TaPO<sub>2</sub>N<sub>2</sub> (I4<sub>1</sub>md, no. 109) / a learned potential, Reuss's bound at 300 K, on a structure that the potential relaxed and DFT didn't / K<sub>R</sub> (300 K, MLIP): 246.5 GPa
BaSb<sub>2</sub>O<sub>6</sub> (P-31m, no. 162) / PET-MAD, Reuss's bound at 300 K, on a structure that the potential relaxed and DFT didn't / K<sub>R</sub> (300 K, MLIP): 83.9 GPa
FeRuO<sub>4</sub> (Cmmm, no. 65) / PET-OMat, Reuss's bound at 300 K (on a structure that the potential relaxed and DFT didn't) / K<sub>R</sub> (300 K, MLIP): 175 GPa
YNbO4 (I41/amd) / a learned potential, Reuss's bound at 300 K, on a structure that the potential relaxed and DFT didn't / K<sub>R</sub> (300 K, MLIP): 136.6 GPa
BaCaAu<sub>2</sub>Ge<sub>2</sub> (P-3m1, no. 164) / PET-OMat, Reuss's bound at 300 K (on a structure that the potential relaxed and DFT didn't) / K<sub>R</sub> (300 K, MLIP): 46 GPa
CuScW2O8 (P-1) / a learned potential, Reuss's bound at 300 K, on a structure that the potential relaxed and DFT didn't / K<sub>R</sub> (300 K, MLIP): 107.5 GPa
CsTaO2Cl2 (P-62m) / PET-OMAD, Reuss's bound at 300 K (on a structure that the potential relaxed and DFT didn't) / K<sub>R</sub> (300 K, MLIP): 20 GPa
PbCd<sub>4</sub>HfO<sub>8</sub> (P2/m, no. 10) / PET-OMAD, Reuss's bound at 300 K (on a structure that the potential relaxed and DFT didn't) / K<sub>R</sub> (300 K, MLIP): 124 GPa
zircon-type NbBO<sub>4</sub> / PET-MAD, Reuss's bound at 300 K (on a structure that the potential relaxed and DFT didn't) / K<sub>R</sub> (300 K, MLIP): 244 GPa
NaBaTa2O6 (Fm-3m) / a learned potential, Reuss's bound at 300 K, on a structure that the potential relaxed and DFT didn't / K<sub>R</sub> (300 K, MLIP): 202.8 GPa
LiZn<sub>2</sub>BO<sub>4</sub> (Pc, no. 7) / PET-OMAD, Reuss's bound at 300 K (on a structure that the potential relaxed and DFT didn't) / K<sub>R</sub> (300 K, MLIP): 132 GPa
calcite-type CrBO<sub>3</sub> / PET-OMat, Reuss's bound at 300 K (on a structure that the potential relaxed and DFT didn't) / K<sub>R</sub> (300 K, MLIP): 192 GPa
WSbO<sub>5</sub>F (Cc, no. 9) / PET-OMAD, Reuss's bound at 300 K (on a structure that the potential relaxed and DFT didn't) / K<sub>R</sub> (300 K, MLIP): 89 GPa
ScPtAl (Pnma) / PET-OMat, Reuss's bound at 300 K, on a structure that the potential relaxed and DFT didn't / K<sub>R</sub> (300 K, MLIP): 117.4 GPa
CsRbF<sub>2</sub> (Fd-3m, no. 227) / PET-OMAD, Reuss's bound at 300 K (on a structure that the potential relaxed and DFT didn't) / K<sub>R</sub> (300 K, MLIP): 24 GPa
BaTa<sub>2</sub>O<sub>6</sub> (Fm-3m, no. 225) / PET-OMAD, Reuss's bound at 300 K (on a structure that the potential relaxed and DFT didn't) / K<sub>R</sub> (300 K, MLIP): 199 GPa
Y<sub>3</sub>Tc<sub>5</sub>NiSi<sub>6</sub> (F222, no. 22) / PET-OMAD, Reuss's bound at 300 K (on a structure that the potential relaxed and DFT didn't) / K<sub>R</sub> (300 K, MLIP): 138 GPa
FeVMoO<sub>7</sub> (R3, no. 146) / PET-OMat, Reuss's bound at 300 K (on a structure that the potential relaxed and DFT didn't) / K<sub>R</sub> (300 K, MLIP): 19 GPa
Ba3Rh5In (P-3m1) / PET-OMAD, Reuss's bound at 300 K (on a structure that the potential relaxed and DFT didn't) / K<sub>R</sub> (300 K, MLIP): 113 GPa